DFT results

Q: What does LAK on r2SCAN geometries give for an In atom (neighbours O at 2.06, 2.15, 2.23, 2.25, 2.27 and 2.33 Å; nearest metal Ga at 2.96 Å; 2.87 Å from the defect) at interstitial H (charge 0; as H on metal; nearest metals Zn at 1.7 Å, Ga at 2.2 Å, Ga at 2.7 Å, In at 2.9 Å and Zn at 3.2 Å) in InGaZnO4 (amorphous, quench rate = 3 K/ps) (remark: a learned potential made the glass; the isotropic part lacks core polarization; this form is never the stable one in HSE06)?
A: The isotropic hyperfine interaction with the indium-115 nucleus is -46.3 MHz, the weakest principal hyperfine coupling to the indium-115 nucleus is -44.5 MHz, the principal ¹¹⁵In hyperfine coupling constant of intermediate magnitude is -46.1 MHz and the principal hyperfine parameter Aii of ¹¹⁵In (largest in magnitude) is -48.4 MHz.

Task: estimate the r2SCAN+rVV10 result for the band of the symmetric C-H stretch of CH3 bonded to N (2 modes per cell) at the reacting site after the step O-H* + O-Hf(NEtMe)3* → (O)2Hf(NEtMe)2* + HNEtMe (earlier: Hf(NEtMe)4 binds at O-H and loses NEtMe as HNEtMe) on a-SiO2 with 4.1 surface OH sites per nm² (in-plane cell area of 1.5 nm²) (remark: one small patch, and a learned potential made the glass; the product may have lower forms).
Answer: mean internuclear distance r of the bonds taking part in the stretch 1.100 angstrom and Cartesian IFC between the bonded atoms in the bond direction 28.0 eV/Å²

Task: estimate the PBEsol (partly with r2SCAN force constants) + T-matrix and Boltzmann transport result for a nitrogen atom occupying an oxygen lattice site (NO) in corundum (aluminium oxide) (q = -1, defect density 1×10²⁰ cm⁻³, without phonon-carrier scattering, orientational average) (remark: the same calculation in r2SCAN missed its lab check on dopants that give free carriers; the defect's scattering is probably a little low).
Answer: lattice thermal conductivity at 300 K with defect scattering from force-constant changes only 35.2 W/mK

Q: What does PBEsol ΔSCF on r2SCAN+rVV10 geometries give for an O atom (bonded to 2 Si of the surface) of reacted H2O2 (split into H2O (with no bond to the surface) and O (on Si)) on NH2/H-terminated Si(100)-(2×1) (one of each per dimer, all NH2 on the same side of the dimer row) (θ = 0.85 nm⁻²) (remark: other products may be lower)?
A: The oxygen 1s ionisation energy referred to the adsorbate-free surface's vacuum level after calibration against a single measured line is 535.55 eV.

Task: estimate the r2SCAN+rVV10 result for the etch step (*N)2SnF2 + HF(g) → (*N)SnF3···*NH (HF adding across the Sn-N back bond; once the site has reacted with 1 HF; Sn in place of the reacting Si atom; the site also has a dative bond to *NH2) on (0001) face of beta-Si3N4 carrying 6.0 NH2 and 6.0 NH groups per square nanometer (simulation cell of 1.50 nm²).
Answer: d(Sn–F) of the new bond in the product 2.04 angstrom and d(N–H) of the new bond in the product 1.03 angstrom

Q: What does HSE06 give for Ti on Si's site next to a vacancy of C in 4H-SiC [P63mc] (on the hexagonal site of C and the quasi-cubic site of Si, net spin 0 μB at charge 0 and 1 μB at charge -1) (remark: the spin is unsure)?
A: The (0/-1) acceptor level above the valence band is 1.91 eV and the (0/-1) acceptor level below the conduction band is 1.23 eV.

Q: What does HSE06 give for an arsenic atom occupying a nitrogen lattice site (AsN) in ordered Sc0.125Al0.875N [Cm] (alloy with ordered site occupancy, 2a crystallographic site with 4 adjacent aluminum atoms, 1.94 Å away on average) (remark: a further charge may be stable; the carriers may be the host's own; a charge may not be stable)?
A: The most positive thermodynamically stable charge state is 6 e.

Q: What does LAK on r2SCAN geometries give for an O atom (bonded to 4 Ga; 3.99 Å from the defect) at interstitial H (charge +1; as a hydroxyl; nearest metals Ga at 2.3 Å, Zn at 2.5 Å, Ga at 2.5 Å, Ga at 2.5 Å and Zn at 2.8 Å) in amorphous oxide with a metal composition of In:Ga:Zn = 1:4:1 (remark: such values missed their lab check; a learned potential made the glass)?
A: The ¹⁷O quadrupolar coupling constant C_Q is -2.81 MHz.

Experiment gives Ni2Si (Pnma) a work function of 4.9 eV.
Task: estimate the RPBE//rev-vdW-DF2 result for the (111) surface of dinickel silicide (Ni2Si) [Pnma] (outer planes as cut: Si/Si/Ni/Ni at depths of 0.0/0.2/0.8/0.9 Å, axes: 5.0 × 3.7 × 7.0 Å) (remark: not checked against measurements).
Answer: workfunction 4.77 eV

Q: What does rev-vdW-DF2//r2SCAN+rVV10 give for the etch step *WOF2 + *F → WOF3(g) (the W is an adatom, and takes F from the terrace) on W(110) with a terrace F density of 8.0 per nm² (surface area of 1.13 nm² per cell) (remark: not checked against measurements; the open-shell product is less sure)?
A: The overall reaction energy to the desorbed products is 3.72 eV and the desorption energy of the volatile product is 3.84 eV.

Q: What does HSE06 (partly with r2SCAN force constants) + T-matrix and Boltzmann transport give for H on As's site in cubic BAs [F-43m] (neutral, H relaxed off the site) (remark: the same calculation in r2SCAN missed its lab check; from a small supercell, whose images affect the defect strongly)?
A: The lattice heat conductivity for 1 × 10¹⁷ defects per cubic centimetre at 300 K is 1560 W/mK, the κL at 300 K with 1 × 10¹⁸ defects/cm³ is 1170 W/mK, the lattice thermal conductivity (LTC) with 1 × 10^19 defects/cm^3 at T = 300 K is 399 W/mK and the phonon thermal conductivity at 300 K and a defect density of 1 × 10²⁰ cm⁻³ is 104 W/mK.

Q: What does ωB97M-V//ωB97X-D3(BJ) give for the gas-phase ion-pair formation e⁻ + Rh(C2H4)(CO) → Rh(CO)⁻ + C2H4⁺ + e⁻ (remark: not checked against measurements)?
A: The reaction threshold energy from thermochemistry at 0 K is 10.60 eV.

Q: What does RPBE//rev-vdW-DF2 give for *BHN(C(CH3)(NCH3))(CH3) → *Me-amd + *BH over Ru(0001) (Me-amd: N,N'-dimethylacetamidinate)?
A: The ETS − EIS, with the adsorbed reactant as initial state is 0.83 eV.

Q: What does transition-state theory on optB88-vdW//r2SCAN+rVV10 give for tetrakis(dimethylamido)hafnium adsorbed on a full inhibitor layer of aniline (bound by aniline → C6H6N* + ½ H2; 2.6 per nm²) on bare Mo(110) (1.54 nm² cell) (remark: not checked against measurements; with estimated vibrations)?
A: The activation energy for molecular desorption from the Arrhenius equation at 250 °C is 0.92 eV, the log10 of the rate coefficient for molecular desorption in s⁻¹ at 150 °C is 8.1, the log10 of the rate coefficient for molecular desorption in s⁻¹ at 250 °C is 10.2 and the log10 of the rate coefficient for molecular desorption in s⁻¹ at 350 °C is 11.6.

Q: What does r2SCAN+rVV10 give for initially bare Ge(100), with buckled dimers (p(2×2)), after adsorbing 1.6 HF per nm² (1.28 nm² cell)?
A: The Bader charge state (average net charge) of newly added H attached to 1 Ge is -0.28 e and the d(H-Ge), mean for added H bonded to 1 Ge is 1.534 angstrom.

Q: What does HISS give for a-HfO2/a-InGa3Zn2O8 interface with a nearby oxygen vacancy (at a depth of 2.5 Å in amorphous InGa3Zn2O8 from interface 1, with 2 Ga and 1 In nearest neighbors) (remark: one site in one model; includes a wider rearrangement of the stack; not converged with the cell's size; a lower structure may be missing; the same calculation in HSE06 missed its lab check)?
A: The effective correlation energy U_eff at charge state +1 is -1.05 eV.